Simulation summary

formula	system	method	remark	result
gas-phase dissociative ionization e⁻ + Cr(C2Me2)(CO)4 → Cr(CO)4 + MeC≡CMe⁺ + 2 e⁻	C2Me2: 2-butyne	B2GP-PLYP-D3(BJ)//ωB97X-D3(BJ)	not checked against measurements	thermochemical threshold energy at 0 K 11.56 eV
(101) surface of α-cristobalite SiO2 with 4.9 Q³ silanols/nm²	band of the wag of CH2 bonded to two C (mixed with the bend of CH bonded to two C and Ir; C-C stretch of CH2 bonded to two C; the higher in wavenumber of 2 such; one mode per cell) at the reacting site after the step O-H* + Ir(MeCp)(chd) → O-Ir(chd)* + MeCpH (chd = 1,3-cyclohexadiene), simulation cell of 1.6 nm²	rev-vdW-DF2	not checked against measurements; the product may have lower forms	infrared intensity (per cell, field normal to the surface) 0.5 km/mol
gas-phase dissociative ionization e⁻ + SiCl2(NMe2)2 → SiCl2(NMe2) + NMe2⁺ (rearranged) + 2 e⁻	-	ωB97M-V//ωB97X-D3(BJ)	not checked against measurements	thermochemical threshold energy at 0 K 10.00 eV
Ge(100)-(2×1), with one OH and one H on each dimer, and every OH on the same side of the row	Si atom (in Cl5Si2; bonded to 2 Cl and Si, and to O of the surface) of the adsorbed product of the step O-H* + Si2Cl6 → O-Si(SiCl3)Cl2* + HCl (SiCl3 = trichlorosilyl), coverage 0.78 per nm²	PBEsol ΔSCF on r²SCAN+rVV10 geometries	not checked against measurements; the product may have lower forms	core-level Si 2p3/2 binding-energy shift (relative to Si bonded to 3 Cl and Si in gaseous Si2Cl6) -1.96 eV
A-type lanthanum oxide	point defect C_La, total spin moment of 1 μB in the -4 charge state and 0 μB in the -5 charge state	DD-r²SCAN + one-dimensional multiphonon theory with HSE06 coupling	the same atoms are lower as another defect; an unsure charge correction; the repulsion is overstated; such values missed their lab check badly, and real capture can be far faster	direct multiphonon capture cross-section at 300 K (electron capture at charge -4) 6.1e-19 cm²
Pca2_1 Hf0.5Zr0.5O2(111) ferroelectric capacitor with Rh(111) electrodes under short-circuit boundary conditions	6 cation planes thick, ordered alloy, fcc Rh strained to fit the film, abrupt single-domain model, polarization counted from cubic fluorite, with 1/2 H added for each outermost cation at its top interface	PBEsol on r²SCAN+rVV10 geometries	not checked against measurements; such voltages were far off in lab checks, mostly with the wrong sign	built-in voltage (top electron barrier minus bottom, at zero displacement field) 0.03 V
amorphous In-Ga oxide (In:Ga = 1:5)	O atom (neighbours Ga at 1.80 Å (which has 4 O), Ga at 1.91 Å (6 O), Ga at 1.94 Å (6 O)), defect-free, quenched sample 2, 1 eV broadening, energy scale calibrated to ZnO's measured peak	r²SCAN with a full core hole	such values missed their lab check; a learned potential made the glass	onset of the O K-edge absorption (where the cross-section reaches 0.25 Mb) 532.76 eV; centroid of the O K-edge absorption (over 528 to 548 eV) 539.10 eV; peak energy of the O K-edge absorption (1st of 2 peaks) 534.6 eV; peak energy of the O K-edge absorption (2nd of 2 peaks) 540.2 eV
Ca-Ge co-doped wurtzite AlN with 25% Ca and 25% Ge on the cation sites	stress-free, one Al24Ca12Ge12N48 SQS, homogeneous ferroelectric reversal along the path through the layered-hexagonal nonpolar reference	r²SCAN+rVV10	this method missed its lab check; real films switch at far lower fields	intrinsic coercive field from the path's steepest slope (forward) 35.6 MV/cm; intrinsic coercive field from the path's steepest slope (backward) 32.9 MV/cm
ferroelectric o-phase (Pca21) Hf0.5Zr0.5O2 (001) layer between two grounded W (110) contacts	8 cation planes thick, ordered alloy, bcc W strained to fit the film, abrupt single-domain model, polarization relative to cubic fluorite, Mo replacing the metal in the top electrode's first plane	PBEsol on r²SCAN+rVV10 geometries	not checked against measurements	difference between the polarities in the two interfaces' mean electron barrier (polarized up minus down) -0.24 eV; energy difference between the polarities (polarized up minus down) 0.16 J/m²
ligand redistribution SnCl4(g) + Ga(CH3)3(g) → Sn(CH3)Cl3(g) + Ga(CH3)2Cl(g)	-	CCSD(T)//ωB97X-D3(BJ)	not checked against measurements	reaction enthalpy at 298 K -82.1 kJ/mol
phosphorus-doped ZnSe (F-43m) with a dopant concentration of 3.4×10²⁰ atoms/cm³ (1.56% of the selenium replaced)	periodic neutral impurities, r2SCAN lattice of the undoped host, spin-orbit coupling neglected	r²SCAN	not checked against measurements	Fermi level below the valence band edge 0.081 eV; Fermi level below the conduction band edge 1.877 eV
cubic yttrium oxide	Zr_Y-F_O associate, charge -1, spin 1/2, on the Y site with 6 O at a mean 2.28 Å, about C1 symmetry, nucleus: Y with 6 O at 2.24 to 2.38 Å, 3.71 Å from the atom with the most spin	DD-PBE0 on HSE06 geometries	hardly checked against measurements for such a metal; the orbital term is left out, and may be large; the isotropic part lacks core polarization	isotropic ⁸⁹Y hyperfine coupling a -21.7 MHz; axial ⁸⁹Y hyperfine coupling b (A∥ = a + 2b) -2.97 MHz